DFT results

| Crystal | Space group | Functional | Electronic density of states at the Fermi level N(E$_F$) [per eV per atom] |
|---|---|---|---|
| Ca5Sn2Bi6 | Pbam | r2SCAN+rVV10 | 0.021 |